{"formula": "W3MoSe8", "sg": "P-6m2", "xc": "PBE+D3(BJ)", "a [Å]": 3.280, "c lattice constant [Å]": 25.55, "density [g/cm³]": 8.924, "mean NN distance [Å]": 2.534, "minimum first-shell coordination distance d_min of Se [Å]": 2.528, "distance from Se to its farthest first-shell neighbor [Å]": 2.536}